Computed values

DFT-r2SCAN gives substitutional Ge on the Si site (Ge_Si) in HgCu2SiSe4 [Pmn21] (1 in every 4 substituted) a lattice constant a of 8.063 Å, a lattice constant b of 6.830 Å, a lattice constant c of 6.603 Å, a mean distance from the doped site to its 4 nearest neighbours of 2.398 Å and a change in volume per atom of 0.751 %.
DFT-PBEsol gives neutral antisite Zn on the Zr sublattice (Zn_Zr) in Zn3Zr [P63/mmc] (simulation box of 24 atoms) a density of states within about 0.4 eV of the Fermi level of 0.454 states/eV per atom.